Cu1 F7 Fe1 Na2 (Cc); r2SCAN+U; net magnetic moment: 0.00 μB per atom
SrEuHf2O6 (Cmmm); r2SCAN meta-GGA; net magnetic moment: 0.00 μB per atom